First-principles data

| Compound | Space group | System | Functional | Result |
|---|---|---|---|---|
| ordered Mg$_{0.8}$Zn$_{0.2}$O | #87 | (001) biaxial strain, ε = +2% | rigid-ion Morse (force field) | volume per atom 10 A^3/atom |
| Sr4VMn2O10 | I4/mmm | - | PBE+U | magnetization M 0.4 μ_B/atom |
| CdSbS2Br | C2/m | - | r²SCAN | enthalpy of formation -0.7 eV/atom |
| PtRh | #166 | - | vdW-DF-C09 | volume per atom 14 A^3/atom |